Simulation summary

According to DFT (r2SCAN), BaGa2O4 in Cmc21 has a bulk-to-shear modulus ratio of 2.14, a longitudinal sound velocity of 4.95 km s⁻¹, a transverse speed of sound of 2.66 km s⁻¹, an average sound velocity of 2.97 km s⁻¹, a Debye temperature (Θ_D) of 356 K and a minimum phonon thermal conductivity of 0.93 W/(m K).
At the DFT (r2SCAN) level, Al3Mn4 in C2/m, monoclinic (remark: metallic, and in good metals electrons carry most of the heat) shows a bulk-to-shear modulus ratio of 1.32, a longitudinal sound velocity of 5.52 km s⁻¹, a transverse speed of sound of 3.39 km s⁻¹, an average sound velocity of 3.74 km s⁻¹, a Debye temperature (Θ_D) of 457 K and a minimum phonon thermal conductivity of 1.2 W/(m K).
At the DFT (r2SCAN) level, Ag6F12Pt in R-3, rhombohedral (remark: metallic, and in good metals electrons carry most of the heat) shows a bulk-to-shear modulus ratio of 6.05, a longitudinal sound velocity of 3.51 km s⁻¹, a transverse speed of sound of 1.29 km s⁻¹, an average sound velocity of 1.46 km s⁻¹, a Debye temperature (Θ_D) of 177 K and a minimum phonon thermal conductivity of 0.56 W/(m K).
According to r2SCAN+U, FeScIn2O6 in R3 has a bulk-to-shear modulus ratio of 2.40, a longitudinal sound velocity of 6.93 km s⁻¹, a transverse speed of sound of 3.59 km s⁻¹, an average sound velocity of 4.02 km s⁻¹, a Debye temperature (Θ_D) of 525 K and a minimum phonon thermal conductivity of 1.5 W/(m K).